Calculated properties

- Nb6C2ON3 (Cm): DFT (PBEsol) ΔHf -1.1 eV/atom
- Zn2CdO3 (Immm): r2SCAN meta-GGA ΔHf -1.4 eV/atom
- Ti6PtAs2 (P-62m): DFT (PBEsol) ΔHf -0.8 eV/atom
- RbCa2O6At (R-3): r2SCAN meta-GGA ΔHf -1.8 eV/atom
- Ge11Si5 (P3m1): PET-MAD-S 1.6 (machine-learned potential) ΔHf 0.0 eV/atom
- Ta2WCN2 (Cm): WC (remark: doubtful: it includes the strain energy of another functional's geometry) ΔHf -0.9 eV/atom
- HfZr3O8 (P1): r²SCAN+D3(BJ) (remark: doubtful: it includes the strain energy of another functional's geometry) ΔHf -3.8 eV/atom
- Sc4As3Se (Cmmm): DFT (PBEsol) ΔHf -1.5 eV/atom